When PbSiGe2 (Pmm2) (+4.5% shear strain between [100] and [001]) is calculated with PBE, the electronic DOS in a window of about ±0.2 eV centered on the Fermi energy is 0.082 states/eV per atom.